PBEsol on r²SCAN geometries predicts that interstitial Co (Co_i) diffusion in tantalum carbide (TaC) in Fm-3m (remark: not checked against measurements) has a barrier to long-range 3D migration of 2.55 eV and a solution energy at the highest saddle point, relative to bulk Co of 7.04 eV. RPBE on r²SCAN geometries predicts that Zn diffusion via vacancies in tantalum silicide (TaSi2) in P6_222 (on Si's site, paired with a vacancy of Si) (remark: not checked against measurements; activation energies built on it missed their lab check) has a barrier to migration parallel to the (001) plane of 0.73 eV, an upper bound on the migration barrier for three-dimensional diffusion of 0.77 eV and a maximum saddle-point energy of the dopant-moving jumps, with the lowest dopant–vacancy pair as zero of 0.73 eV. RPBE gives Al_Ir–V_Ir defect complex in intermetallic IrAl in Pm-3m (remark: the same calculation in r2SCAN missed its lab check on diffusion in compounds) a diffusion energy barrier of 3.46 eV and a diffusion barrier with the lowest metastable state along the pathway as the energy zero of 2.78 eV. PBEsol predicts that diffusion of the Al vacancy along the coincidence interface of RuAl(110) with Ti(0001) (matched at 10:18 surface cells, rotated by 5.3°, Ti strained by -2.2% and -4.2%) (remark: the same calculation in r2SCAN missed its lab check; an idealized interface; metastable, as the host can rebuild around the defect) has a barrier height for diffusive migration along [001] of 2.67 eV and a barrier height for diffusive migration along [1-10] of 2.67 eV.